compound & symmetry & case & functional & remark & result \\
\hline
monoclinic HfO$_{2}$ & P2$_{1}$/c & La-W pair (La$_\text{Hf}$–W$_\text{Hf}$), charge 0, spin 1/2, about C1 symmetry, nucleus: Hf with 7 O at 2.04 to 2.39 Å, 3.47 Å from the atom with the most spin & r2SCAN on HSE06 geometries & - & integrated spin magnetization in the atom's Voronoi volume 0.007 electrons \\
cubic Y2O3 & Ia-3 & Ca on Y's site next to N on O's site, charge +2, spin 1, on the Y site with 6 O at a mean 2.28 Å, about C1 symmetry, nucleus: Y with 5 O at 2.16 to 2.31 Å and 1 N at 2.70 Å, 2.7 Å from the atom with the most spin & hybrid DFT (HSE06) & - & integrated spin magnetization in the atom's Voronoi volume 0.012 electrons; net s-electron spin within the atom's projector augmented-wave sphere 0.001 electrons; atomic p spin population ρ$_{p}$ (PAW sphere) 0.008 electrons; d-projected spin magnetization within the atom's PAW sphere 0.005 electrons; f-orbital spin population in the atom's PAW sphere 0.002 electrons \\
zinc-blende GaAs & F-43m & Si on Ga's site next to a vacancy of Ga, charge 0, spin 1, about C1 symmetry, nucleus: Ga with 4 As at 2.45 to 2.47 Å, 2.45 Å from the atom with the most spin & r2SCAN on HSE06 geometries & the ground state is unsure & integrated spin magnetization in the atom's Voronoi volume 0.012 electrons \\
zinc-blende SiC & - & Mn on the Si site (Mn$_\text{Si}$), 3C polytype, charge +1, spin 1, about Td symmetry, nucleus: Si with 4 C at 1.88 to 1.91 Å, 3.1 Å from the atom with the most spin, mean of 12 alike & r2SCAN on HSE06 geometries & may be spin-contaminated & integrated spin magnetization in the atom's Voronoi volume 0.011 electrons \\
C & Fd-3m & Li on C's site, charge -1, spin 1, about Cs symmetry, nucleus: C with 4 C at 1.53 to 1.55 Å, 2.38 Å from the atom with the most spin, mean of 4 alike & r2SCAN on HSE06 geometries & - & integrated spin magnetization in the atom's Voronoi volume 0.036 electrons \\
monoclinic ZrO$_{2}$ & P2$_{1}$/c & F-Nb pair (F$_\text{O}$–Nb$_\text{Zr}$), charge +1, spin 1/2, on the O site with 3 Zr at a mean 2.09 Å, about C1 symmetry, nucleus: Zr with 7 O at 2.05 to 2.29 Å, 3.37 Å from the atom with the most spin & r2SCAN on HSE06 geometries & - & integrated spin magnetization in the atom's Voronoi volume 0.002 electrons \\
rutile GeO2 & P42/mnm & Mo on Ge's site, charge +1, spin 1/2, about D2h symmetry, nucleus: Ge with 6 O at 1.85 to 1.92 Å, 2.94 Å from the atom with the most spin, mean of 2 alike & hybrid DFT (HSE06) & - & integrated spin magnetization in the atom's Voronoi volume 0.017 electrons; net s-electron spin within the atom's projector augmented-wave sphere 0.013 electrons; atomic p spin population ρ$_{p}$ (PAW sphere) 0.008 electrons; d-projected spin magnetization within the atom's PAW sphere 0.001 electrons \\
GaP & - & Si on the P site (Si$_\text{P}$), charge 0, spin 1/2, about Cs symmetry, nucleus: P with 4 Ga at 2.34 to 2.37 Å, 3.91 Å from the atom with the most spin & hybrid DFT (HSE06) & probably depends on the cell's size; sensitive to the k-mesh & integrated spin magnetization in the atom's Voronoi volume 0.027 electrons; net s-electron spin within the atom's projector augmented-wave sphere 0.001 electrons; atomic p spin population ρ$_{p}$ (PAW sphere) 0.017 electrons; d-projected spin magnetization within the atom's PAW sphere 0.001 electrons \\
diamond cubic Si & Fd-3m & Au on Si's site next to Ga on Si's site, charge -1, spin 1/2, about Cs symmetry, nucleus: Si with 3 Si at 2.34 to 2.37 Å and 1 Ga at 2.39 Å, 4.49 Å from the atom with the most spin, mean of 2 alike & PBEsol on HSE06 geometries & - & integrated spin magnetization in the atom's Voronoi volume 0.021 electrons \\
HfSiO$_{4}$ & I4$_{1}$/amd & Sn on the Hf site (Sn$_\text{Hf}$), charge +1, spin 1/2, about C1 symmetry, nucleus: Si with 4 O at 1.61 to 1.66 Å, 2.94 Å from the atom with the most spin & PBEsol on HSE06 geometries & - & integrated spin magnetization in the atom's Voronoi volume -0.003 electrons \\
Ge & - & H interstitial defect (H$_\text{i}$), at the measured lattice, charge 0, spin 1/2, about D3d symmetry, nucleus: Ge with 4 Ge at 2.45 Å, 6.95 Å from the atom with the most spin, mean of 6 alike & r2SCAN on HSE06 geometries & this charge is never the stable one; probably depends on the cell's size & integrated spin magnetization in the atom's Voronoi volume 0.003 electrons \\
AlN & - & Zr-vacancy pair (Zr$_\text{Al}$–V$_\text{N}$), charge 0, spin 1, about Cs symmetry, nucleus: Zr with 4 N at 2.10 to 2.86 Å, part of the defect and with the most spin & r2SCAN on HSE06 geometries & - & integrated spin magnetization in the atom's Voronoi volume 0.780 electrons \\